Computed values

| Formula | Space group | Case | experiment | Method | Remark | Ionization energy [eV] |
|---|---|---|---|---|---|---|
| tetragonal B$_2$NP | P$\bar{4}$m2 | (100)-oriented surface, 13.0 Å film | - | HISS | - | 5.76 |
| tetragonal Ba$_2$HfSe$_4$ | I4/mmm | (100)-oriented surface, 5.1 Å film | - | DFT-r2SCAN | - | 4.89 |
| Ge3C2 | Imm2 | (110) surface, 8.1 Å film | - | HISS+SOC | doubtful: this k-mesh is coarse for a metal | 5.02 |
| cubic SiN$_2$ | Pa$\bar{3}$ | (110)-oriented surface, 4.7 Å film | - | DFT (LDA) | - | 5.49 |
| monoclinic Hf$_2$TiSnS$_8$ | C2/m | two-dimensional structure, 1 layer | - | HSE06+D3(BJ) | - | 6.99 |
| Ba$_2$CoN$_2$ | - | (001)-oriented slab, about 13 Å thick (on the ordered crystal's own axes), with C for the outermost N | - | DFT-HSE06 | - | 2.69 |
| orthorhombic Sr$_3$AsBi | Pmmn | (100)-oriented surface, 9.6 Å film | - | WC | - | 3.90 |
| trigonal CsTlTe | P3m1 | (11$\bar{2}$0)-oriented surface, 9.9 Å film | - | r²SCAN+SOC | - | 3.71 |
| trigonal SiSn | P$\bar{3}$m1 | (10$\bar{1}$0)-oriented surface, 7.3 Å film, hydrogen-capped | - | DFT (LDA) | - | 4.68 |
| orthorhombic In$_3$Al$_2$N$_2$P$_3$ | Imm2 | (010)-oriented surface, 5.8 Å film | - | DFT-r2SCAN | - | 4.91 |
| trigonal SrGaSiH | P3m1 | (11$\bar{2}$0)-oriented surface, 4.2 Å film | - | DFT (LDA) | - | 4.05 |
| tetragonal MgZrN$_2$ | I4$_1$/amd | (101)-oriented surface, 4.0 Å film | - | DFT (LDA) | - | 4.60 |
| monoclinic ScSeS | P2$_1$ | (100)-oriented surface, 14.7 Å film | - | r²SCAN+D3(BJ)-ATM | doubtful: the cells may differ in a second way, such as a distortion that only some of them made, so their differences needn't come from the stated change | 4.72 |
| orthorhombic copper indium sulfide | Pna2$_1$ | (010)-oriented surface, 3.9 Å film | CuInS2 (I-42d): ionisation energy = 5.05 eV | r²SCAN+D3(BJ) | - | 5.32 |
| orthorhombic Ba$_2$CdP$_2$ | Cmc2$_1$ | (100)-oriented surface, 8.9 Å film | - | DFT-r2SCAN | - | 3.31 |
| rhombohedral CaZrP$_2$ | R3m | (11$\bar{2}$0)-oriented surface, 9.4 Å film | - | DFT-HSE06 | - | 3.99 |